Task: estimate the HSE06 result for IrAsO4 (space group C2/c).
Answer: theoretical VBM–CBM gap 0.00 eV